DFT results

Within DFT (r2SCAN), CdIn3GeN5 (P2_1, no. 4) is found to have a ρ of 6.83 g cm⁻³, an energy above the lowest-energy combination of other phases of 8 meV/atom and an energy of cohesion of 3.71 eV per atom.
ScTi3Fe4Sb4 (P-43m, no. 215) was studied in DFT (r2SCAN), where its ρ equals 6.68 g cm⁻³, its energy of cohesion equals 4.28 eV per atom and its density of states at the Fermi energy equals 0.428 per eV per atom.
Ta4NiP (Pmc21) was studied in DFT (r2SCAN), where its ρ equals 14.40 g cm⁻³, its energy above the lowest-energy combination of other phases equals 173 meV/atom, its energy of cohesion equals 7.10 eV per atom and its density of states at the Fermi energy equals 0.68 per eV per atom.
LiHf3Re2 (P-3m1, no. 164) was studied in DFT (PBEsol), where its ρ equals 14.85 g cm⁻³, its energy above the lowest-energy combination of other phases equals 22 meV/atom and its density of states at the Fermi energy equals 0.62 per eV per atom.
Hf2WC3 (P6_3/mmc, no. 194) was studied in DFT (r2SCAN), where its ρ equals 13.78 g cm⁻³, its energy above the lowest-energy combination of other phases equals 13 meV/atom, its energy of cohesion equals 8.03 eV per atom and its density of states at the Fermi energy equals 0.02 per eV per atom.
η-Hf3N2 (R-3m, no. 166) was studied in r2SCAN+rVV10, where its ρ equals 13.60 g cm⁻³, its energy above the lowest-energy combination of other phases equals -28 meV/atom, its energy of cohesion equals 7.61 eV per atom and its density of states at the Fermi energy equals 0.25 per eV per atom.
Sc2Ti13Re4Os2B18 (Cmmm) was studied in DFT (PBEsol), where its ρ equals 8.22 g cm⁻³, its energy above the lowest-energy combination of other phases equals 48 meV/atom and its density of states at the Fermi energy equals 0.33 per eV per atom.
Within r2SCAN+rVV10, NaB7C2 (P4/mmm, no. 123) is found to have a ρ of 2.09 g cm⁻³, an energy above the lowest-energy combination of other phases of 144 meV/atom and an energy of cohesion of 6.10 eV per atom.
Within DFT (r2SCAN), ScTi2C3 (I4/mmm, no. 139) is found to have a ρ of 4.48 g cm⁻³, an energy above the lowest-energy combination of other phases of 144 meV/atom, an energy of cohesion of 6.75 eV per atom and a density of states at the Fermi energy of 0.32 per eV per atom.
Within DFT (r2SCAN), ScTi3V4W4B8C4 (Pmm2, no. 25) is found to have a ρ of 8.68 g cm⁻³, an energy above the lowest-energy combination of other phases of 30 meV/atom, an energy of cohesion of 6.94 eV per atom and a density of states at the Fermi energy of 0.40 per eV per atom.
Within DFT (r2SCAN), wurtzite ZnO is found to have a ρ of 5.72 g cm⁻³, an energy above the lowest-energy combination of other phases of -971 meV/atom and an energy of cohesion of 3.79 eV per atom. When ZnO (P63mc) is measured, the density is 5.66 g/cm³ (zincite, 293 K) and the cohesive energy is 174 kcal/mol.
Within DFT (r2SCAN), Ti7C3 (R-3m) is found to have a ρ of 4.50 g cm⁻³, an energy above the lowest-energy combination of other phases of 37 meV/atom, an energy of cohesion of 6.20 eV per atom and a density of states at the Fermi energy of 0.61 per eV per atom.
Ti2PtBe2 (P4/mbm, no. 127) was studied in DFT (r2SCAN), where its ρ equals 8.11 g cm⁻³, its energy above the lowest-energy combination of other phases equals -26 meV/atom, its energy of cohesion equals 5.17 eV per atom and its density of states at the Fermi energy equals 0.53 per eV per atom.
Within DFT (r2SCAN), Mn7Fe2Co3Ni6 (P4/mmm) is found to have a ρ of 7.78 g cm⁻³, an energy above the lowest-energy combination of other phases of 1 meV/atom, an energy of cohesion of 4.39 eV per atom and a density of states at the Fermi energy of 0.33 per eV per atom.
YGa3 (Pm-3m, no. 221) was studied in DFT-LDA, where its ρ equals 6.87 g cm⁻³, its energy above the lowest-energy combination of other phases equals 25 meV/atom and its density of states at the Fermi energy equals 0.44 per eV per atom.
Mn5Co4B2 (I41/amd) was studied in DFT (r2SCAN), where its ρ equals 7.68 g cm⁻³, its energy above the lowest-energy combination of other phases equals 61 meV/atom, its energy of cohesion equals 4.55 eV per atom and its density of states at the Fermi energy equals 0.55 per eV per atom.
Ti3P (Pnma, no. 62) was studied in DFT (PBEsol), where its ρ equals 4.81 g cm⁻³, its energy above the lowest-energy combination of other phases equals 36 meV/atom and its density of states at the Fermi energy equals 1.02 per eV per atom. Experimentally, Ti3P (P42/n) has a density of 4.64 g/cm³ (X-ray).
Within DFT (r2SCAN), Ta3W2SiB2 (I4cm, no. 108) is found to have a ρ of 14.97 g cm⁻³, an energy above the lowest-energy combination of other phases of 41 meV/atom, an energy of cohesion of 7.67 eV per atom and a density of states at the Fermi energy of 0.34 per eV per atom.
Within DFT (r2SCAN), TaW3 (Fm-3m, no. 225) is found to have a ρ of 18.65 g cm⁻³, an energy above the lowest-energy combination of other phases of 6 meV/atom, an energy of cohesion of 8.06 eV per atom and a density of states at the Fermi energy of 0.40 per eV per atom.
CaBi (C2/m, no. 12) was studied in DFT (r2SCAN), where its ρ equals 6.43 g cm⁻³, its energy of cohesion equals 3.05 eV per atom and its density of states at the Fermi energy equals 0.195 per eV per atom.
Li2ZnBe3B2O8 (P-4, no. 81) was studied in DFT (r2SCAN), where its ρ equals 3.53 g cm⁻³, its energy above the lowest-energy combination of other phases equals 56 meV/atom and its energy of cohesion equals 5.74 eV per atom.
ZnMnO2 (Pna2_1, no. 33) was studied in DFT (r2SCAN), where its ρ equals 5.10 g cm⁻³, its energy above the lowest-energy combination of other phases equals 17 meV/atom and its energy of cohesion equals 4.35 eV per atom.
Within DFT (r2SCAN), CoNi3Si8 (Pm-3m, no. 221) is found to have a ρ of 4.98 g cm⁻³, an energy above the lowest-energy combination of other phases of -18 meV/atom, an energy of cohesion of 5.07 eV per atom and a density of states at the Fermi energy of 0.14 per eV per atom.
Within DFT (r2SCAN), MnB (I41/amd) is found to have a ρ of 6.50 g cm⁻³, an energy above the lowest-energy combination of other phases of 12 meV/atom, an energy of cohesion of 5.17 eV per atom and a density of states at the Fermi energy of 0.29 per eV per atom. When MnB (orthorhombic, Pnma) is measured, the density is 6.45 g/cm³.
Within DFT (r2SCAN), LaNi3In2 (P6/mmm, no. 191) is found to have a ρ of 8.37 g cm⁻³, an energy above the lowest-energy combination of other phases of 63 meV/atom, an energy of cohesion of 4.09 eV per atom and a density of states at the Fermi energy of 0.56 per eV per atom.
NaSi2N3 (P6_1, no. 169) was studied in DFT (r2SCAN), where its ρ equals 3.24 g cm⁻³, its energy above the lowest-energy combination of other phases equals 128 meV/atom and its energy of cohesion equals 5.22 eV per atom.
Within DFT (r2SCAN), Er2RuIr (P4/mmm, no. 123) is found to have a ρ of 13.79 g cm⁻³, an energy above the lowest-energy combination of other phases of 23 meV/atom and a density of states at the Fermi energy of 0.42 per eV per atom.
Within DFT (r2SCAN), Ni3InSn (R-3m, no. 166) is found to have a ρ of 8.89 g cm⁻³, an energy above the lowest-energy combination of other phases of 8 meV/atom, an energy of cohesion of 4.11 eV per atom and a density of states at the Fermi energy of 0.43 per eV per atom.
pyrochlore Bi2Ir2O7 was studied in DFT (r2SCAN), where its ρ equals 11.01 g cm⁻³, its energy above the lowest-energy combination of other phases equals -9 meV/atom, its energy of cohesion equals 4.63 eV per atom and its density of states at the Fermi energy equals 0.37 per eV per atom.
Hf2ReAl (P4/mmm, no. 123) was studied in DFT (r2SCAN), where its ρ equals 13.15 g cm⁻³, its energy above the lowest-energy combination of other phases equals -15 meV/atom, its energy of cohesion equals 6.45 eV per atom and its density of states at the Fermi energy equals 0.22 per eV per atom.
Ni9Ge2Si (P4/mmm, no. 123) was studied in DFT (r2SCAN), where its ρ equals 8.98 g cm⁻³, its energy above the lowest-energy combination of other phases equals 0 meV/atom, its energy of cohesion equals 4.83 eV per atom and its density of states at the Fermi energy equals 0.49 per eV per atom.
Within DFT (r2SCAN), WC-type VN is found to have a ρ of 6.36 g cm⁻³, an energy above the lowest-energy combination of other phases of -188 meV/atom, an energy of cohesion of 6.09 eV per atom and a density of states at the Fermi energy of 0.10 per eV per atom. In the lab, VN (rock-salt, Fm-3m) shows a cohesive energy of 6.25 eV per atom. In the lab, VN (rocksalt, Fm-3m) shows a density of 6.04 g/cm³ (X-ray density).